Task: estimate the PBEsol result for Hg5SSeTe3 (Cm).
Answer: calculated bandgap 0.00 eV

Q: What does QSGW give for SrCd2TeO6 (R-3)?
A: The calculated bandgap is 4.52 eV.

Q: What does HSE06 give for ZnCdTe2 (P3m1)?
A: The calculated bandgap is 0.30 eV.

Q: What does HSE06 give for KCuO (I4/mmm)?
A: The calculated bandgap is 2.84 eV.

Task: estimate the r²SCAN+SOC result for Ba$_{2}$Ag$_{2}$AsSb (P$\bar{6}$m2).
Answer: calculated bandgap 0.00 eV

Q: What does r2SCAN give for beta-brass (ZnCu) (Pm-3m)?
A: The calculated bandgap is 0.00 eV.
When it is measured, the band gap is 0 eV (metallic, no gap).

Task: estimate the HSE12s result for MoGeO$_{2}$ (R$\bar{3}$m) (-3% uniaxial strain along [11-20], other dimensions held).
Answer: calculated bandgap 0.00 eV

Q: What does HSE06+D3(BJ) give for Al$_{4}$TeSe$_{3}$At$_{4}$ (P1)?
A: The calculated bandgap is 1.91 eV.

Task: estimate the r2SCAN result for ordered Cd$_{0.75}$Zn$_{0.25}$Se (R3m) (at 3 GPa).
Answer: calculated bandgap 1.19 eV

Task: estimate the SCAN result for Rh$_{3}$Ir (Pm$\bar{3}$m) (-1.5% uniaxial strain along [001]).
Answer: calculated bandgap 0.00 eV

Q: What does optB88-vdW give for ordered InTe$_{0.5}$Se$_{0.5}$ (P4mm)?
A: The calculated bandgap is 0.00 eV.

Task: estimate the evGW0@r²SCAN result for Sr2AsI (R-3m) (+1.5% uniaxial strain along [1-100]).
Answer: calculated bandgap 2.66 eV

Task: estimate the MS2 result for Cs$_{2}$TlInBr$_{4}$ (P2/m).
Answer: calculated bandgap 2.94 eV

Task: estimate the PBEsol+SOC result for CaIrRuGe$_{2}$ (I$\bar{4}$m2).
Answer: calculated bandgap 0.00 eV

Task: estimate the HSE06 result for Ba$_{2}$BO$_{3}$Cl (P$\bar{3}$m1).
Answer: calculated bandgap 4.88 eV

Q: What does HSE06 give for ordered Hf$_{0.75}$Ti$_{0.25}$N (P4/mmm)?
A: The calculated bandgap is 0.00 eV.

Task: estimate the GW (G₀W₀@PBEsol) result for Ca$_{3}$Ga$_{2}$O$_{6}$ (I4/mmm) (at 9 GPa).
Answer: calculated bandgap 3.69 eV

Q: What does HSE06 give for BaSrCa2I8 (Immm)?
A: The calculated bandgap is 4.43 eV.

Q: What does PBEsol give for Al$_{6}$NP$_{2}$As$_{3}$ (P3m1) (remark: doubtful: the gap is so narrow that the bands may be crossed or inverted)?
A: The calculated bandgap is 0.11 eV.

Q: What does HSEsol give for Au$_{3}$Sn$_{2}$In (P$\bar{6}$m2)?
A: The calculated bandgap is 0.00 eV.

Q: What does SCAN give for Rh (R-3m)?
A: The calculated bandgap is 0.00 eV.
Experiment gives Rh (Fm-3m) a band gap of 0 eV (a metal, no gap).

Task: estimate the HISS result for ordered In$_{0.25}$Al$_{0.75}$Sb (R3m) (on the lattice of GaAl3Sb4).
Answer: calculated bandgap 1.57 eV

Task: estimate the HSE12 result for ZnGa$_{2}$SnN$_{4}$ (Pmm2).
Answer: calculated bandgap 1.49 eV

Task: estimate the HSE06 result for HfTiMnAu (P4mm).
Answer: calculated bandgap 0.00 eV